Simulation summary

compound	symmetry	method	result
AsSe2	C2	r2SCAN+rVV10	CBM effective mass 0.80 m_e
MnGe13Si17P	Pm	DFT-r2SCAN	electron effective mass along [010] 0.49 m_e; electron effective mass along the a axis 0.64 m_e; effective mass of electrons along the crystallographic c axis 1.2 m_e